Computed values

Compound, Space group, System, Functional, Remark, Result
AuCu2Zn, Pmmm, -, r2SCAN, -, density of states within about 0.4 eV of the Fermi level 0.274 states/eV per atom
Pt3Ag, I4/mmm, -, BEEF-vdW, -, density of states within about 0.4 eV of the Fermi level 1.148 states/eV per atom
Zr3Nb2CN4, Cm, "neutral C antisite on the N site (C_N) (site 1 of 4), supercell of 30 atoms", HISS, -, density of states within about 0.4 eV of the Fermi level 0.290 states/eV per atom
HfZrSn, Pnma, -, HISS+SOC, -, density of states within about 0.4 eV of the Fermi level 0.580 states/eV per atom
Sr4Ga12Al15Si, Imm2, -, r2SCAN+SOC, -, density of states within about 0.4 eV of the Fermi level 0.247 states/eV per atom
ZrTi2V3C6, C2/m, "Mo dopant on a Ti site (Mo_Ti), 1 in every 4 substituted", LDA, -, density of states within about 0.4 eV of the Fermi level 0.432 states/eV per atom
V5Se4, I4/m, -, HISS, -, density of states within about 0.4 eV of the Fermi level 0.451 states/eV per atom
Ta2TiPt2Se10, P1, -, rVV10, -, density of states within about 0.4 eV of the Fermi level 0.379 states/eV per atom
Cs2NaVI6, P-3m1, "neutral vacancy on the Cs sublattice (v_Cs), supercell of 30 atoms", optB88-vdW, -, density of states within about 0.4 eV of the Fermi level 0.496 states/eV per atom; spin polarisation near the Fermi level 83.31 %; net spin moment of the cell 5.009 μB; largest spin moment on one atom 1.710 μB
Ta3Cr5N4, P4mm, -, LDA, doubtful, density of states within about 0.4 eV of the Fermi level 0.462 states/eV per atom; spin polarisation near the Fermi level 13.74 %; largest spin moment on one atom 1.672 μB
Mg2TiRh4In, P4/mmm, "neutral vacancy on the In sublattice (V_In), supercell of 32 atoms", r2SCAN+D3(BJ), -, density of states within about 0.4 eV of the Fermi level 0.374 states/eV per atom
VB3, R-3m, "neutral vacancy on the B sublattice (v_B) (4-fold site), supercell of 32 atoms", PBEsol, -, density of states within about 0.4 eV of the Fermi level 0.312 states/eV per atom
ordered PuSe0.25S0.75, Pm-3m, "neutral vacancy on the Pu sublattice (V_Pu) (next to 6 S), supercell of 32 atoms", LDA, -, density of states within about 0.4 eV of the Fermi level 2.776 states/eV per atom; spin polarisation near the Fermi level 88.73 %; net spin moment of the cell 81.98 μB; largest spin moment on one atom 4.822 μB
In3Se2S2, R3m, "neutral interstitial In (In_i), supercell of 28 atoms", vdW-DF2, -, density of states within about 0.4 eV of the Fermi level 0.191 states/eV per atom
pašavaite (Pd3Pb2Te2), -, -, PBEsol, -, density of states within about 0.4 eV of the Fermi level 0.335 states/eV per atom
Mo3CP, Cmcm, -, r2SCAN, -, density of states within about 0.4 eV of the Fermi level 0.659 states/eV per atom